DFT results

HSE06 ΔSCF on r2SCAN+rVV10 geometries predicts that an N atom (in C7H12HfNO; bonded to 2 C and Hf, and to Zr of the surface) of the adsorbed product of the step O-Hf(C5H5)(NMe2)2* + H2O → O-Hf(C5H5)(NMe2)(OH)* + HNMe2 (earlier: HfCp(NMe2)3 binds at O-H and loses NMe2 as HNMe2) on hydroxyl-covered monoclinic ZrO2(-111) with a bridging OH density of 4.5 × 10¹⁴ cm⁻² (adsorbed at a surface density of 0.75 × 10¹⁴ per cm²) (remark: not checked against measurements; the product may have lower forms) has a core-level N 1s binding-energy shift (relative to N bonded to 2 C and Hf in gaseous HfCp(NMe2)3) of 0.00 eV. r2SCAN+rVV10 predicts that antipolar orthorhombic (Pbca) HfO2 with Zr on 25% of the cation sites, with the dopants filling adjacent cation planes in turn, normal to the polar phase's a axis (stress-free, Hf24Zr8O64 cell) has a volume per cation site of 33.06 Å³. HISS gives an N vacancy near the interface of Si3N4 on the polar faces of Al0.25Ga0.75N (Al0.25Ga0.75N (000-1) N-face against Si3N4, interface 2, 3.3 Å into Al0.25Ga0.75N, site bonded to 1 Al + 3 Ga) (remark: one site in one model; the same calculation in HSE06 missed its lab check) an effective correlation energy U (charge +1) of 2.53 eV and an effective correlation energy U (charge 0) of -0.95 eV. PBEsol on r2SCAN+rVV10 geometries gives a free-standing (111) film of 5 cation layers cut from polar orthorhombic (Pca21) HfO2 (polar axis c, at +1.5% biaxial strain, bare) (remark: not checked against measurements; includes the effect of the field from its faces' net charge) an excess energy per surface area (mean of both faces, relative to the equally strained crystal) of 1.452 J/m² and an energy relative to the bulk monoclinic (P21/c) phase without strain of 496.3 meV per cation. rev-vdW-DF2 predicts that the reaction Ni(dmap)* + H* → Ni* + Hdmap* on Ni/Si-terminated NiSi(111) (Hdmap: 1-dimethylamino-2-propanol, dmap: 1-dimethylamino-2-propoxide) (remark: the saddle is only one stage's, and another may be higher; a much lower path may exist; DFT didn't follow the whole path) has a Ni-N distance in the transition state (breaking bond) of 2.05 Å, a O-H distance in the transition state (forming bond) of 1.35 Å, a magnitude of the transition state's imaginary frequency (rigid slab) of 1225 cm-1, a net Bader charge on the adsorbate in the transition state of -0.48 e and a zero-point correction to the forward barrier of -0.09 eV. r2SCAN+rVV10 gives polar orthorhombic (Pca21) HfO2 with La on 6.25% of the cation sites and compensating vacancies on 1.56% of the O sites ((111) growth plane, +2% biaxial strain, disorder represented by a single quasi-random Hf30La2O63 supercell) (remark: not checked against measurements) a mean static permittivity (at fixed strain) of 25.3, a static permittivity normal to the film (at fixed strain) of 23.5, a mean optical permittivity of 4.69, a static permittivity along the long axis a (at fixed strain) of 21.2, a static permittivity along b (at fixed strain) of 26.1 and a static permittivity along the polar axis c (at fixed strain) of 28.7. LAK on r2SCAN geometries predicts that an In atom (bonded to 6 O; 3.41 Å from the defect) at interstitial H (charge +1; as a hydroxyl; nearest metals Ga at 2.3 Å, In at 2.6 Å, In at 2.8 Å, In at 3.0 Å and In at 3.0 Å) in a-InGaO (In:Ga = 3:1) (remark: such values missed their lab check, which had only other elements; a learned potential made the glass) has a quadrupole coupling C_Q of ¹¹⁵In of 281 MHz. HSE06-D3(BJ)//r2SCAN+rVV10 gives the etch step (*Si)Ge(OH)3 + H2O(g) → *SiH + Ge(OH)4(g) (H2O breaking the last Ge-Si back bond; once the site has reacted with 2 H2O) on Si0.5Ge0.5(100)-(2×1), with one H on each dimer atom (at the Ge that starts bonded to O at 1.78, O at 1.79, O at 1.80 and Si at 2.39 Å, whose 2.39 Å bond breaks, 1.22 nm² cell) (remark: not checked against measurements; one random arrangement of the alloy) an adsorption energy before reaction (negative if bound) of -0.43 eV.